First-principles data

We ran r2SCAN+rVV10 on Hg2PoS in F-43m and found that its E_form is -0.04 eV/atom.